Computed values

With r2SCAN meta-GGA, we obtain for HfIrCu in Cmcm (-0.8% biaxial strain in the (010) plane) a lowest optical phonon at the zone centre (negative if imaginary) of 86.95 cm⁻¹. With DFT (PBEsol), we obtain for CaInCrF6 in P312 a lowest optical phonon at the zone centre (negative if imaginary) of 49.87 cm⁻¹. With DFT (PBEsol), we obtain for tetragonal rubidium tetrachlorozincate in I4/mmm, No. 139 a lowest optical phonon at the zone centre (negative if imaginary) of 54.62 cm⁻¹, a mean electronic relative permittivity of 2.992, a long-wavelength refractive index (mean over directions) of 1.730 and a birefringence (extraordinary less ordinary index) of -0.052. With PET-OMat-S (machine-learned potential), we obtain for PbSe2 in P42/mnm a lowest optical phonon at the zone centre (negative if imaginary) of -54.64 cm⁻¹. Calculations on double perovskite barium indium tantalate with PET-MAD-S 1.6 (machine-learned potential) yield a lowest optical phonon at the zone centre (negative if imaginary) of 77.26 cm⁻¹. With r2SCAN meta-GGA, we obtain for monoclinic CaCdAl₈O₁₄ in C2, No. 5 (-0.75% uniaxial strain along [010]) a lowest optical phonon at the zone centre (negative if imaginary) of 100.7 cm⁻¹, a mean electronic relative permittivity of 2.777 and a long-wavelength refractive index (mean over directions) of 1.666. Calculations on anatase titania (+1.5% shear strain between [001] and [100]) with r²SCAN+D3(BJ)-ATM (remark: doubtful: the differences between the cells may be largely numerical noise or rounding) yield a lowest optical phonon at the zone centre (negative if imaginary) of 141.7 cm⁻¹. Calculations on cubic ZrAuIn in F-43m, No. 216 with DFT (PBEsol) yield a lowest optical phonon at the zone centre (negative if imaginary) of 155.8 cm⁻¹, a mean lattice thermal conductivity at 300 K of 13.35 W/(m K) and a mean lattice thermal conductivity at 300 K with a single isotope of each element of 13.46 W/(m K).